At the DFT (r2SCAN) level, Ga2In2Ca3 (C2/m, No. 12) shows a volume-normalised absorption cross-section of a small spherical particle in water over 400–700 nm of 22 μm²/μm³ and a volume-normalised absorption cross-section of a small spherical particle in water over 700–1350 nm of 5.5 μm²/μm³. According to DFT (r2SCAN), Mg2YSr (P4/mmm, No. 123) has a volume-normalised absorption cross-section of a small spherical particle in water over 400–700 nm of 26 μm²/μm³ and a volume-normalised absorption cross-section of a small spherical particle in water over 700–1350 nm of 8.2 μm²/μm³. At the DFT (r2SCAN) level, Au3In2Sn2 (C2/m) shows a volume-normalised absorption cross-section of a small spherical particle in water over 400–700 nm of 9.8 μm²/μm³ and a volume-normalised absorption cross-section of a small spherical particle in water over 700–1350 nm of 3.1 μm²/μm³. At the DFT (r2SCAN) level, OsTm2B6 (Pbam, No. 55) shows a volume-normalised absorption cross-section of a small spherical particle in water over 400–700 nm of 9.2 μm²/μm³ and a volume-normalised absorption cross-section of a small spherical particle in water over 700–1350 nm of 3.2 μm²/μm³. At the r2SCAN+rVV10 level, Bi6In12Mg (R-3m, No. 166) shows a volume-normalised absorption cross-section of a small spherical particle in water over 400–700 nm of 9.2 μm²/μm³ and a volume-normalised absorption cross-section of a small spherical particle in water over 700–1350 nm of 1.9 μm²/μm³. At the DFT (r2SCAN) level, NiMgSi (I4/mmm, No. 139) shows a volume-normalised absorption cross-section of a small spherical particle in water over 400–700 nm of 23 μm²/μm³ and a volume-normalised absorption cross-section of a small spherical particle in water over 700–1350 nm of 6.6 μm²/μm³. At the DFT (r2SCAN) level, ZnAuSc (P-6m2, No. 187) shows a volume-normalised absorption cross-section of a small spherical particle in water over 400–700 nm of 23 μm²/μm³ and a volume-normalised absorption cross-section of a small spherical particle in water over 700–1350 nm of 6.4 μm²/μm³. According to DFT (r2SCAN), NiNdSb2 (P4/nmm, No. 129) has a volume-normalised absorption cross-section of a small spherical particle in water over 400–700 nm of 18 μm²/μm³ and a volume-normalised absorption cross-section of a small spherical particle in water over 700–1350 nm of 6.1 μm²/μm³. According to DFT (r2SCAN), Zn3Au (P6_3/mmc, No. 194) has a volume-normalised absorption cross-section of a small spherical particle in water over 400–700 nm of 8.9 μm²/μm³ and a volume-normalised absorption cross-section of a small spherical particle in water over 700–1350 nm of 7.1 μm²/μm³. According to DFT (r2SCAN), Zn2Au4ScCa (R-3m, No. 166) has a volume-normalised absorption cross-section of a small spherical particle in water over 400–700 nm of 29 μm²/μm³ and a volume-normalised absorption cross-section of a small spherical particle in water over 700–1350 nm of 3.6 μm²/μm³. At the DFT (r2SCAN) level, Sn4Ni3 (C2/m, No. 12) shows a volume-normalised absorption cross-section of a small spherical particle in water over 400–700 nm of 13 μm²/μm³ and a volume-normalised absorption cross-section of a small spherical particle in water over 700–1350 nm of 4.9 μm²/μm³. According to DFT (r2SCAN), GaZrNi2 (P6_3/mmc, No. 194) has a volume-normalised absorption cross-section of a small spherical particle in water over 400–700 nm of 12 μm²/μm³ and a volume-normalised absorption cross-section of a small spherical particle in water over 700–1350 nm of 7.1 μm²/μm³. At the DFT (r2SCAN) level, GaRuBaP (P4/nmm, No. 129) shows a volume-normalised absorption cross-section of a small spherical particle in water over 400–700 nm of 25 μm²/μm³ and a volume-normalised absorption cross-section of a small spherical particle in water over 700–1350 nm of 6.5 μm²/μm³. According to DFT (r2SCAN), LiNi2Si (Fm-3m) has a volume-normalised absorption cross-section of a small spherical particle in water over 400–700 nm of 27 μm²/μm³ and a volume-normalised absorption cross-section of a small spherical particle in water over 700–1350 nm of 7.0 μm²/μm³. According to DFT (r2SCAN), Au8In2Al (C2/m) has a volume-normalised absorption cross-section of a small spherical particle in water over 400–700 nm of 18 μm²/μm³ and a volume-normalised absorption cross-section of a small spherical particle in water over 700–1350 nm of 2.1 μm²/μm³. At the DFT (r2SCAN) level, Rh6ZrSc5 (Cmmm, No. 65) shows a volume-normalised absorption cross-section of a small spherical particle in water over 400–700 nm of 20 μm²/μm³ and a volume-normalised absorption cross-section of a small spherical particle in water over 700–1350 nm of 6.6 μm²/μm³. At the DFT (r2SCAN) level, AlZn8Cu6 (R-3, No. 148) shows a volume-normalised absorption cross-section of a small spherical particle in water over 400–700 nm of 21 μm²/μm³ and a volume-normalised absorption cross-section of a small spherical particle in water over 700–1350 nm of 3.7 μm²/μm³. At the DFT (r2SCAN) level, Ta2MgN3 (P6_3/mcm, No. 193) shows a volume-normalised absorption cross-section of a small spherical particle in water over 400–700 nm of 11 μm²/μm³ and a volume-normalised absorption cross-section of a small spherical particle in water over 700–1350 nm of 1.8 μm²/μm³. At the DFT (r2SCAN) level, CrYB4 (Pbam, No. 55) shows a volume-normalised absorption cross-section of a small spherical particle in water over 400–700 nm of 12 μm²/μm³ and a volume-normalised absorption cross-section of a small spherical particle in water over 700–1350 nm of 3.8 μm²/μm³. According to DFT (r2SCAN), Ga3PtZr3 (C2/m, No. 12) has a volume-normalised absorption cross-section of a small spherical particle in water over 400–700 nm of 16 μm²/μm³ and a volume-normalised absorption cross-section of a small spherical particle in water over 700–1350 nm of 6.3 μm²/μm³. According to DFT (r2SCAN), CoScSi2 (Pnma, No. 62) has a volume-normalised absorption cross-section of a small spherical particle in water over 400–700 nm of 11 μm²/μm³ and a volume-normalised absorption cross-section of a small spherical particle in water over 700–1350 nm of 3.3 μm²/μm³. According to DFT (r2SCAN), SnPt2Sc2 (P4/mbm, No. 127) has a volume-normalised absorption cross-section of a small spherical particle in water over 400–700 nm of 16 μm²/μm³ and a volume-normalised absorption cross-section of a small spherical particle in water over 700–1350 nm of 3.9 μm²/μm³. At the DFT (r2SCAN) level, Sc2Pd4CuSn (R-3m) shows a volume-normalised absorption cross-section of a small spherical particle in water over 400–700 nm of 20 μm²/μm³ and a volume-normalised absorption cross-section of a small spherical particle in water over 700–1350 nm of 6.3 μm²/μm³. According to DFT (r2SCAN), CuSc2Ge2 (P4/mbm, No. 127) has a volume-normalised absorption cross-section of a small spherical particle in water over 400–700 nm of 14 μm²/μm³ and a volume-normalised absorption cross-section of a small spherical particle in water over 700–1350 nm of 6.6 μm²/μm³.